[rev-vdW-DF2] the reaction Al(N(CH3)2)2(acac)* → Al(N(CH3)2)(acac)* + N(CH3)2* on Al/Ru-terminated RuAl(110), acac: acetylacetonate (remark: this method puts whole depositions too far uphill): reaction energy (each species adsorbed separately) = 0.15 eV
[optB88-vdW//rev-vdW-DF2] I elimination from adsorbed SiI2CH3 to adsorbed SiICH3 on Si-terminated ZrSi2(021) (lattice axes c < a < b) (remark: not checked against measurements): reaction energy (each species adsorbed separately) = -0.74 eV
[RPBE//rev-vdW-DF2] reaction Al(N(CH3)2)3* + ZrCp2Cl2* → Al(N(CH3)2)3Cl* + ZrCp2Cl* on Al-terminated D023-ZrAl3(110) (remark: this method puts whole depositions too far uphill): reaction energy (each species adsorbed separately) = 0.32 eV
[optB88-vdW//rev-vdW-DF2] N2H4* → NH2NH* + H* on Rh(100) (remark: not checked against measurements): reaction energy (each species adsorbed separately) = -0.36 eV